| Crystal | Space group | System | Method | Calculated VBM–CBM gap [eV] | experimental value |
|---|---|---|---|---|---|
| beta-Mg3As2 | P-3m1 | - | DFT-PBEsol | 0.89 | Mg3As2 (cubic, Ia-3): band gap = 2.6 eV |
| delafossite silver indium oxide | - | pressurized to 20 GPa | HSE06@PBE | 1.74 | AgInO2 (α, delafossite, R-3m) at ambient pressure: band gap = 1.9 eV |